Simulation summary

We ran DFT-r2SCAN on a neutral P-on-Zr antisite defect (site 3 of 3) in Zr5P2Se4 in C2/m, no. 12 (supercell size: 33 atoms, reference: pure elements) (remark: doubtful: it includes the strain energy of another functional's geometry) and found that its defect formation energy is 4.14 eV.

We ran SevenNet-l3i5 (machine-learned potential) on a neutral missing Sn atom in SnAu2Ca5 in Fmmm, no. 69 (supercell size: 32 atoms, reference: pure elements) and found that its defect formation energy is 2.27 eV.

We ran vdW-DF2 on a neutral missing O atom (site 3 of 4) in Zn6CdO7 in Imm2, no. 44 (supercell size: 28 atoms, reference: pure elements) (remark: doubtful: it includes the strain energy of another functional's geometry) and found that its defect formation energy is 3.22 eV.

When a neutral Ga-on-In antisite in InGa3N4 in Pmm2 (32-atom cell, from the pure elements) is calculated with MS2 (remark: doubtful: it includes the strain energy of another functional's geometry), the defect formation energy is -1.23 eV.

When a neutral missing Si atom (site 2 of 5) in ordered MoGe0.75Si1.25 in P4mm, no. 99 (supercell size: 48 atoms, reference: pure elements) is calculated with DFT-r2SCAN, the defect formation energy is 2.17 eV.

We ran DFT-HSE06 on a neutral Ag-on-Se antisite defect in AgScSrSeTe2 in Cmcm, no. 63 (supercell size: 36 atoms, reference: pure elements) (remark: doubtful: it includes the strain energy of another functional's geometry) and found that its defect formation energy is 3.60 eV.

We ran optPBE-vdW on a neutral Ag-on-Cu antisite defect in Cu2AgAu in Pmmm, no. 47 (supercell size: 32 atoms, reference: pure elements) (remark: doubtful: it includes the strain energy of another functional's geometry) and found that its defect formation energy is 0.36 eV.

We ran DFT-r2SCAN on a neutral missing P atom in RhLa6P2S3 in C2/m, no. 12 (supercell size: 36 atoms, reference: pure elements) and found that its defect formation energy is 4.31 eV.

When a neutral missing Sb atom (site 1 of 7) in AlIn6Sb7 in P1, no. 1 (supercell size: 28 atoms, reference: pure elements) is calculated with DFT-HSE06 (remark: doubtful: it includes the strain energy of another functional's geometry), the defect formation energy is 2.88 eV.

When the neutral Te self-interstitial in ordered Cd0.25Hg0.5Zn0.25Te in P-4m2, no. 115 (supercell size: 32 atoms, reference: pure elements) is calculated with DFT-r2SCAN, the defect formation energy is 1.65 eV.

When a neutral missing Sc atom (6-fold site) in CuSc4YS8 in R3m, no. 160 (supercell size: 28 atoms, reference: pure elements) is calculated with DFT-PBEsol, the defect formation energy is 7.77 eV.

When a neutral missing Ti atom (site 2 of 3) in Hf2Ti5C2N5 in C2/m, no. 12 (supercell size: 42 atoms, reference: pure elements) is calculated with SevenNet-0 (machine-learned potential), the defect formation energy is 4.16 eV.

When a neutral Ge-on-Si antisite defect (site 2 of 2) in ordered Sn0.5Si1.5GeC in Fmm2, no. 42 (supercell size: 32 atoms, reference: pure elements) is calculated with PET-OMat-S (machine-learned potential), the defect formation energy is 0.59 eV.

We ran DFT-r2SCAN on a neutral missing Cd atom (next to 3 S and 1 Se) in Hg3Cd3S4Se2 in P3m1, no. 156 (supercell size: 36 atoms, reference: pure elements) and found that its defect formation energy is 4.07 eV.

We ran DFT-PBEsol on a neutral Cd-on-Ga antisite in CdGa2SiO6 in P-3m1 (40-atom cell, from the pure elements) (remark: doubtful) and found that its defect formation energy is 3.87 eV.

We ran AM05 on a neutral missing Au atom (site 1 of 3) in Sn5InAu3Ni3 in P3m1, no. 156 (supercell size: 36 atoms, reference: pure elements) (remark: doubtful: it includes the strain energy of another functional's geometry) and found that its defect formation energy is 1.22 eV.